First-principles data

compound & space group & system & functional & remark & result \\
\hline
L12 AuCu$_{3}$ & - & - & SG4 & - & electronic density of states near the Fermi level (within about 0.4 eV) 0.287 states/eV per atom \\
SnFBr & P2$_{1}$/m, monoclinic & nanosheet, 3-layer stack & r2SCAN+rVV10 & - & energy of cleavage 0.39 J/m^2 \\
Sc$_{3}$Ru$_{2}$Pt & P-3m1, trigonal & neutral Sc-site vacancy (V$_{\mathrm{Sc}}$) (next to 4 Pt and 4 Ru), 36-site supercell, all Δμ = 0 relative to the elemental phases & r2SCAN-L & doubtful: it includes the strain energy of another functional's geometry & formation energy E$_{f}$ 4.04 eV \\
Rb$_{6}$TaNbSe$_{6}$Te$_{2}$ & Cm, monoclinic & - & DFT-r2SCAN & - & calculated band-gap energy 2.02 eV \\